Simulation summary

When a (001) slab of B11 ZrAg (space group P4/nmm, #129) (13.1 Å film) is calculated with GGA-PBEsol, the surface energy is 2.5 J/m².
We ran GGA-PBE on a (100) slab of WRuO<sub>4</sub> (space group Cmmm, #65) (10.1 Å film) (remark: doubtful: it includes the strain energy of another functional's geometry) and found that its surface energy is 1.5 J/m².
When a (010) slab of ordered Hf<sub>0.5</sub>Zr<sub>0.5</sub>O<sub>2</sub> (space group P2<sub>1</sub>/m, #11) (7.2 Å film) is calculated with GGA-PBE, the surface energy is 0.9 J/m².
When the (100) surface of Cd4ZnTe5 (space group Imm2) (6.9 Å film) is calculated with GGA-PBE, the surface energy is 0.2 J/m².
We ran GGA-PBE on a (010) slab of orthorhombic NiGe (5.2 Å film) and found that its surface energy is 1.4 J/m².
When a (001) slab of TiPt<sub>8</sub> (space group I4/mmm, #139) (5.9 Å film) is calculated with r²SCAN (remark: doubtful: it includes the strain energy of another functional's geometry), the surface energy is 2.3 J/m².
We ran GGA-PBE on a (001) slab of BaAg<sub>2</sub>SnS<sub>4</sub> (space group I222, #23) (8.3 Å film) and found that its surface energy is 0.2 J/m².
When a (0001) slab of GaInO<sub>3</sub> (space group R-3, #148) (4.7 Å film) is calculated with GGA-PBE (remark: doubtful: it includes the strain energy of another functional's geometry), the surface energy is 1.1 J/m².